Calculated properties

formula  system  method  remark  E(In at site) − E(In at mid-film), negative if favorable [eV per In]
Pca2_1 ZrO2 (100) slab in vacuum (6 cation layers)  polar axis along c, 1×2 supercell, clean surfaces, 2 In substituting for Zr in the second cation layer, 1 O vacancy, both per 51 Å² supercell  r2SCAN+rVV10  this method missed its lab check; the doped film is only metastable with the dopants in the middle; includes a rearrangement of a face with the dopants in the middle  -0.147